Simulation summary

crystal & functional & remark & log10 of an upper bound on the high-pressure rate constant in s⁻¹ (200 °C) & log10 of an upper bound on the high-pressure rate constant in s⁻¹ (300 °C) & log10 of an upper bound on the high-pressure rate constant in s⁻¹ (400 °C) \\
\hline
gas-phase reaction MnCp(CO)2(PH3) → MnCp(CO)2 + PH3 & a collision-limit estimate on ωB97M-V//PBE0-D3(BJ) & not checked against measurements; unsure, as CCSD(T) disagrees; a ground state's spin is unsure & 4.2 & 6.7 & 8.5 \\
gas-phase reaction AlH(NMe2)2 → AlH(NMe2) + NMe2 & a collision-limit estimate on ωB97M-V//PBE0-D3(BJ) & not checked against measurements & -23.3 & -15.8 & -10.5 \\
the gas-phase reaction NbF → Nb + F & a collision-limit estimate on r2SCAN-D4//PBE0-D3(BJ) & not checked against measurements; spin-orbit coupling is treated only roughly & -46.9 & -36.0 & -28.4 \\
the gas-phase reaction AlMe(NH2)2 → AlMe(NH2) + NH2 & a collision-limit estimate on r2SCAN-D4//PBE0-D3(BJ) & not checked against measurements & -28.4 & -20.3 & -14.6 \\
gas-phase reaction GeF2Cl2 → GeF2Cl + Cl & a collision-limit estimate on ωB97M-V//PBE0-D3(BJ) & not checked against measurements & -24.6 & -17.2 & -12.1 \\
gas-phase reaction ZrCl3(SMe) → ZrCl3 + SMe & a collision-limit estimate on ωB97M-V//PBE0-D3(BJ) & not checked against measurements & -19.3 & -12.8 & -8.2 \\
gas-phase reaction Cr(C6H6)(CO)3 → Cr(C6H6)(CO)2 + CO & a collision-limit estimate on r2SCAN-D4//PBE0-D3(BJ) & not checked against measurements; a ground state's spin is unsure & -5.4 & -1.1 & 1.9 \\
gas-phase reaction Se(SMe)2 → Se(SMe) + SMe & a collision-limit estimate on CCSD(T)//PBE0-D3(BJ) & not checked against measurements & -3.8 & 0.1 & 2.9 \\